DFT results

crystal & system & theory & remark & onset energy E_onset of the O K absorption edge at 0.25 Mb (average of 15 site values, 1 eV broadening, calibrated against the measured ZnO peak) [eV] & oxygen K-edge X-ray absorption threshold, lowest of 15 sites, taken where the cross section reaches 0.25 Mb with 1 eV broadening and calibration against the measured peak of ZnO [eV] & O K-edge XAS leading-edge position at a cross section of 0.25 Mb, maximum over 15 absorbing sites, with 1 eV broadening and energies calibrated to the measured ZnO peak [eV] & 1σ(E_onset) for O K-edge absorption over 15 sites [eV] & O K-edge XAS centroid (528–548 eV, 1 eV broadening, calibrated to the measured ZnO peak, averaged over 15 sites) [eV] & lowest of 15 site-resolved oxygen K-edge absorption centroids (taken from 528 to 548 eV, spectra broadened by 1 eV and calibrated to the experimental ZnO peak) [eV] \\
\hline
amorphous InGaZnO4 with a low mass density of 4.75 g cm⁻³ & O atom (of those within 4 Å) whose 1s level changes most at an O vacancy (charge +2) & LAK with a full core hole on r2SCAN geometries & such values missed their lab check; a learned potential made the glass; some sites include a lasting rearrangement of the glass & 531.49 & 529.71 & 532.25 & 0.75 & 538.42 & 538.02 \\